First-principles data

a free-standing (001) film of 6 cation layers cut from polar orthorhombic (Pca21) ZrO2, polar axis c, 1×2 cell, with 2 × (OH⁻ added on the positive face and H⁺ added on the negative face), doped with 1 Nb for Zr and 1 N for O per 53 Å² cell, dopants in the outermost cation layer at the polarization's positive face
functional: r2SCAN+rVV10
remark: not checked against measurements; includes a lasting rearrangement of the host
shortest distance from Nb to N: 2.15 Å
mean change in the bond vectors far from the dopants: 0.02 Å